Computed values

We ran optB88-vdW//r2SCAN+rVV10 on the reaction Ru(dmbd)(CO)3 → Ru(dmbd)(CO)2* + CO (Ru(dmbd)(CO)3 = tricarbonyl(2,3-dimethylbutadiene)ruthenium) on TiN(111) capped with a complete NH layer in place of the next N layer (simulation cell cross-section 0.93 nm²) (remark: not checked against measurements; a product has no bond to the surface, and might desorb) and found that its energy of the adsorbed products relative to the separated reactants is 0.53 eV, its reaction energy from the separated reactants to the separated products is 0.80 eV and its E_des of the gaseous product is 0.28 eV.